DFT results

Within harmonic transition-state theory on rev-vdW-DF2, the surface reaction SiH3Cl* → SiH3* + Cl* on CsCl-type RuSi (110), Ru/Si-terminated, carrying 7.2 Cl per nm² beforehand (0.97 nm² cell) (remark: this method missed its lab check on clean surfaces' barriers; the layer rearranges into a higher form than its reference, and a lower one may exist; the saddle has no imaginary mode on a rigid slab; the surface itself rearranges) is found to have a log10 k_fwd (s⁻¹) at 200 °C of 2.7, a log10 k_fwd (s⁻¹) at 300 °C of 4.4 and a log10 k_fwd (s⁻¹) at 400 °C of 5.6. The etch step CF3I(g) → CF3 (on 1 In) + I (on 1 As) (CF3I breaking its C-I bond) on pristine InAs(110) surface (1.57 nm² cell) was studied in transition-state theory on RPBE//r2SCAN+rVV10 (remark: not checked against measurements), where its log10(rate/s⁻¹) per free site, from the gas at 1 Torr and 25 °C equals -15.9, its log10(rate/s⁻¹) per free site, from the gas at 1 Torr and 250 °C equals -8.4 and its log10(rate/s⁻¹) per free site, from the gas at 1 Torr and 600 °C equals -4.2. Cd on Ga's site next to Zn on Ga's site in wurtzite GaN (P63mc) (charge -1, spin 1/2, about C1 symmetry, nucleus: Zn with 4 N at 2.00 to 2.02 Å, part of the defect, 2.01 Å from the atom with the most spin) was studied in r2SCAN on HSE06 geometries, where its quadrupole coupling constant of ⁶⁷Zn equals 16.7 MHz and its N↑ − N↓ in the atom's Voronoi cell equals 0.034 electrons. Within DFT-PBEsol, the orthorhombic antipolar polymorph of Hf0.5Zr0.5O2 with Pbca symmetry (clamped to the polar phase's (011) plane at +3% biaxial strain, in its own lowest orientation, one quasi-random Hf16Zr16O64 cell) (remark: not checked against measurements) is found to have a shortest edge length of the pseudo-cubic unit cell of 5.013 Å, an intermediate-length cell edge in the pseudocubic setting of 5.087 Å and a longest edge of the pseudocubic cell of 5.400 Å. Within DFT-r2SCAN, the 14 O atoms (those within 4 Å of the defect) at an O vacancy (charge +2; the missing O was bonded to 1 In and 1 Ga; nearest metals In at 2.3 Å, Zn at 2.9 Å, Ga at 3.1 Å, In at 3.2 Å and In at 3.3 Å) in amorphous InGaZnO4 (cooled at 3 K/ps) (remark: not checked against measurements; a learned potential made the glass; includes a lasting rearrangement of the glass; without the cell's charged background, about 0.2 eV higher per unit of positive charge) is found to have a site-averaged initial-state O 1s CLBE shift relative to the same sites without the defect of 0.19 eV. an intermediate of the gas-phase ligand exchange WHBr4 + BH3 → WH2Br3 + BH2Br (doublet, with both the old and the new bonds) was studied in PW6B95-D3(BJ)//ωB97X-D3(BJ) (remark: not checked against measurements; strong spin-orbit coupling is left out), where its 298 K enthalpy referenced to the isolated reactants equals -86.5 kJ mol⁻¹. Ti(CH3)Cl3(a) + Al(a) → Ti(CH3)Cl2(a) + AlCl(a) on Al3Ti(110) (Al-terminated) was studied in harmonic transition-state theory on RPBE//rev-vdW-DF2, where its log10 k_fwd (s⁻¹ per site, unit coverages) at 200 °C equals 4.9, its log10 k_fwd (s⁻¹ per site, unit coverages) at 300 °C equals 6.4, its log10 k_fwd (s⁻¹ per site, unit coverages) at 400 °C equals 7.4 and its log10 k_b (s⁻¹ per site, unit coverages) at 300 °C equals 4.4. Within HISS, interstitial H near the interface of ZrO2/SiO2 on Si(001) (0.4 Å into the amorphous ZrO2 from interface 2, the first interface of SiO2 with ZrO2, bonded to 1 O at charge +1, bonded to 2 Zr at charge -1) (remark: one site in one model; one charge is only metastable; includes a wider rearrangement of the stack; the H stays a proton, with its electrons on the stack's own atoms; the same calculation in HSE06 missed its lab check) is found to have a +1/0 trap level above the silicon valence band edge of 1.96 eV. Within optB86b-vdW on r2SCAN geometries, interstitial manganese diffusion in hexagonal molybdenum monophosphide (P-6m2) is found to have a Mn magnetic moment in the lowest-energy configuration of 0.73 μB. The (Ga_Zr–N_O) defect complex in m-zirconium(IV) oxide (charge +1, spin 1/2, on the O site with 3 Zr at a mean 2.09 Å, about C1 symmetry, nucleus: O with 1 N at 1.38 Å and 3 Zr at 2.18 to 2.38 Å, 1.38 Å from the atom with the most spin) was studied in r2SCAN on HSE06 geometries (remark: this charge is never the stable one), where its ¹⁷O C_Q equals -10.9 MHz and its N↑ − N↓ in the atom's Voronoi cell equals 0.146 electrons. Within DFT-r2SCAN, an In atom (neighbours O at 2.03, 2.13, 2.22, 2.26, 2.41 and 2.41 Å; nearest metal Ga at 3.00 Å) in a-InGaZnO (In:Ga:Zn = 1:4:1) (defect-free, quenched sample 4) (remark: not checked against measurements; a learned potential made the glass) is found to have an initial-state In 1s core-level shift (CLS) from the mean In binding energy in the defect-free film of 0.43 eV. Within HSE06 on r2SCAN geometries, a Ga atom (bonded to 5 O; to 4 O without the defect; 2.87 Å from the defect) at interstitial H (charge -1; as a hydroxyl; nearest metals Ga at 2.5 Å, Zn at 2.5 Å, Zn at 2.6 Å, Ga at 2.7 Å and In at 2.9 Å) in amorphous In-Ga-Zn oxide (In:Ga:Zn = 1:3:2) (remark: such values missed their lab check; a learned potential made the glass; metals trap two of the electrons, and in HSE06 such forms are almost never as stable as charge +1; includes a lasting rearrangement of the glass) is found to have a C_Q (e²qQ/h) of ⁷¹Ga of 11.5 MHz.